According to rev-vdW-DF2 with spin-orbit coupling, SnSSe (Se-Sn-S from the top) on ZrS<sub>2</sub> in the AbC AbC stacking (sites lettered from the bottom, anions in capitals, strained to a common lattice) (remark: not checked against measurements) has a zone-center VBM energy with the top-side vacuum level set to zero of -5.868 eV, a VBM weight on layer 1 from the bottom of 0.00 %, a VBM weight on layer 2 from the bottom of 100 %, an energy of the conduction band bottom at M with the top-side vacuum level set to zero of -5.320 eV, a contribution of layer 1 from the bottom to the conduction band minimum of 48 % and a contribution of layer 2 from the bottom to the conduction band minimum of 52 %. At the HSE06-D3(BJ)//r2SCAN+rVV10 level, the ligand transfer F* + In(CH3)3 → CH3* + InF(CH3)2, which hands CH3 to a top Si atom (originally bonded to 3 N and 1 F) on (0001) surface of β-Si<sub>3</sub>N<sub>4</sub> covered with 6.0 F/nm² and 6.0 NH/nm² (1.50 nm² cell) (remark: r2SCAN+rVV10 missed its lab check on barriers; a higher saddle may lie on the way) shows an intrinsic activation energy (relative to the adsorbed reactant) of 1.87 eV, a transition-state energy relative to the separated reactants of 1.23 eV, a reverse activation energy from the adsorbed products of 1.66 eV and an overall barrier including desorption (largest rise from any state to a later one) of 1.87 eV. At the DD-RSH-CAM level, a substitutional vanadium impurity at the yttrium site in rhombohedral yttrium oxyfluoride shows a nearest-neighbor V-O distance (charge state -1) of 2.10 Å, a V off-site displacement, q = -1 of 0.24 Å, a nearest-neighbor V-O distance (charge state -2) of 2.09 Å, a V off-site displacement, q = -2 of 0.88 Å, a nearest-neighbor V-O distance (charge state -3) of 2.08 Å and a V off-site displacement, q = -3 of 0.91 Å. According to RPBE on r2SCAN geometries, Re on Ti's site in amorphous TiSi (mean over sites) (remark: not checked against measurements; a learned potential made the glass; sites were chosen for an easy hop of the host's atom) has a migration barrier into a neighboring Ti vacancy of 1.19 eV. According to RPBE-D3//r2SCAN+rVV10, XeF<sub>2</sub> on 1 ML CH<sub>3</sub>-capped Si(111) (one CH<sub>3</sub> atop each top Si) (coverage 0.87 per nm², reacted: split into Xe (unbound), CH3F (with CH3 from the surface, unbound) and F (on Si), 2 Xe-F bonds opened) (remark: not checked against measurements; other products may be lower) has an energy change on reactive adsorption of the gas-phase molecule (negative if exothermic) of -4.46 eV. At the r2SCAN meta-GGA level, substitutional Ga on the Nb site in amorphous Ni<sub>60</sub>Nb<sub>40</sub> (mean over sites) (remark: this method missed its lab check; a learned potential made the glass; only 1 site gave a value; sites were chosen for an easy hop of the host's atom) shows a Q − Q<sub>self</sub> for the vacancy hop, with Nb as the self-diffusing atom (barrier difference less binding) of -0.34 eV. According to PBEsol ΔSCF on r2SCAN+rVV10 geometries, a surface W atom (bonded to 10 W, and to Cl of the adsorbate; level with the adsorbate-free surface's top heavy atom; one of 6 alike) beside reacted SOCl2 (split into S (on W), O (on W) and 2 × Cl (on W)) on bare W(110) (coverage 0.88 per nm²) (remark: its lab check passed, but had no case like this; other products may be lower) has a W 4f7/2 core-level binding energy relative to E<sub>F</sub> (calibrated against one experimental peak) of 31.24 eV and a XPS chemical shift of W 4f7/2 from the substrate component of -0.16 eV. At the HSE06-D3(BJ) level, the band of the antisymmetric deformation of CH3 bonded to Si (6 modes per cell) at the reacting site after the step O-H* + SiMe3(NMe2) → O-SiMe3* + HNMe2 on OH-terminated α-cristobalite SiO<sub>2</sub>(101) with 4.9 single Si-OH groups per nm² (1.6 nm² cell) (remark: such values missed their lab check in r2SCAN+rVV10; the product may have lower forms) shows an intensity-weighted centroid of the harmonic frequencies of 1459 cm-1. According to DD-PBE0 on HSE06 geometries, Al on Hf's site next to Si on Hf's site in monoclinic HfO2 [P21/c] (charge 0, spin 1/2, about C1 symmetry, nucleus: O with 1 Si at 1.66 Å and 2 Hf at 2.19 to 2.71 Å, 2.13 Å from the atom with the most spin) (remark: a lower, rearranged state exists) has an isotropic hyperfine interaction with the oxygen-17 nucleus of -66.7 MHz, a ¹⁷O dipolar hyperfine coupling T (A∥ = a<sub>iso</sub> + 2T) of -60.4 MHz, a C<sub>Q</sub>(¹⁷O) of 5.74 MHz and an integrated spin magnetization in the atom's Voronoi volume of 0.360 electrons. At the r2SCAN+rVV10 level, a shorted capacitor with a tetragonal PbTiO<sub>3</sub> (001) ferroelectric layer (P4mm) on SrRuO<sub>3</sub>(001) with SrO termination and under Au(001) (17 cation planes thick, ending in TiO2, cubic perovskite SrRuO3 and fcc Au strained to fit the film, abrupt single-domain model, polarized away from the top interface, reached by spontaneous reversal from the opposite polarity, planes counted from the interface that the polarization points away from) (remark: not checked against measurements; the top electrode is strained by up to 5.7%) shows an out-of-plane polar displacement of cations relative to anions in cation layer 1 of 0.25 Å, an out-of-plane polar displacement of cations relative to anions in cation layer 2 of 0.23 Å, an out-of-plane polar displacement of cations relative to anions in cation layer 3 of 0.24 Å, an out-of-plane polar displacement of cations relative to anions in cation layer 4 of 0.28 Å, an out-of-plane polar displacement of cations relative to anions in cation layer 5 of 0.23 Å and an out-of-plane polar displacement of cations relative to anions in cation layer 6 of 0.28 Å. According to LAK on r2SCAN geometries, an O atom (bonded to 1 Ga and 3 Zn; 3.58 Å from the defect) at interstitial H (charge -1; as a hydroxyl; nearest metals Zn at 2.5 Å, Ga at 2.6 Å, Ga at 2.6 Å, Zn at 2.7 Å and Zn at 2.9 Å) in amorphous Ga-Zn oxide (Ga:Zn = 1:1) (remark: such values missed their lab check; a learned potential made the glass; metals trap two of the electrons) has a ¹⁷O C_Q of -3.15 MHz. According to LDA on PBEsol geometries, Mo<sub>72</sub>Si<sub>18</sub>O<sub>10</sub> as a non-crystalline solid (melt-quenched) (remark: a learned potential made the glass) has a DOS at the Fermi level of 0.67 states/(eV atom).